Simulation summary

[AK13] In4P3Sb in Pmm2, V_Sb^0 center, simulation box of 32 atoms: calculated largest eigenvalue gap in the neighborhood of the Fermi level = 0.447 eV, calculated E_LUMO − E_HOMO = 0.447 eV
[MACE-MPA-0 (machine-learned potential)] Mg2La3In in P4/mmm: formation energy = -0.3 eV/atom